compound, symmetry, functional, result
LiNpVO6, P-1, r2SCAN+U, energy above hull 0.0 meV/atom; density 4.99 g/cm³
Ca3NiSi3, C2/m, r2SCAN, mean Bader basin volume (Ca) 14.3 Å³; mean Bader basin volume (Ni) 18.5 Å³; mean Bader basin volume (Si) 28.4 Å³